| compound | symmetry | theory | result |
|---|---|---|---|
| Mn-Co-Pt compound Mn6CoPt | No. 123 | r²SCAN | elastic stiffness constant C11 196 GPa; elastic stiffness constant C12 91.7 GPa; elastic stiffness constant C13 86.0 GPa; elastic stiffness constant C33 184 GPa; elastic stiffness constant C44 111 GPa; elastic stiffness constant C66 129 GPa |
| platinum rhodium telluride (Pt2RhTe6) | No. 12 | r2SCAN+rVV10 | ε″ (interband, 0.5 eV) 20; ε″ (interband, 0.75 eV) 14; ε″ (interband, 1 eV) 16; ε″ (interband, 1.25 eV) 20; ε″ (interband, 1.5 eV) 17; ε″ (interband, 2 eV) 19 |
| barium calcium platinum silicide (BaCaPtSi3) | No. 69 | r²SCAN | B0 72 GPa |
| cesium manganese plutonium iodide (CsMnPuI6) | No. 149 | r2SCAN+U+rVV10 shifted to the HSE06 gap | no(589 nm) 1.88; n (E ∥ c, λ = 589 nm) 1.84 |
| MgNb2Rh3Sb3 | Cc | r²SCAN | mh* (7° from c) 0.96 m₀; hole effective mass at 7° from the normal to the bc plane 7.5 m₀; hole mass along the b-axis 9.9 m₀ |
| La4Mg3Ni2 | P2/m | r²SCAN | ρλ along the worst axis 23.8 ×10⁻¹⁶ Ω m² |
| Sr6SbS4 | Cmcm | r2SCAN+rVV10 | average Bader charge of Sr 1.43 e; average Bader charge of Sb -2.06 e; average Bader charge of S -1.55 e |
| Ca4Ti4GeSi3O20 | P1 | r²SCAN | elastic stiffness constant C11 199 GPa; elastic stiffness constant C12 65.9 GPa; elastic stiffness constant C13 79.5 GPa; elastic stiffness constant C22 233 GPa; elastic stiffness constant C23 85.8 GPa; elastic stiffness constant C33 315 GPa |